DFT results

AM05 run on Cu3AgZn2Si2S8 [C2] (remark: doubtful: it includes the strain energy of another functional's geometry) finished: alloy formation enthalpy from the I-4 parent compounds Cu2ZnSiS4 and Ag2ZnSiS4 = 16.07 meV/atom
PBEsol+DMFT run on Fe2Al [I4/mmm], (100) surface, 5.7 Å film finished: theoretical energy gap = 0.00 eV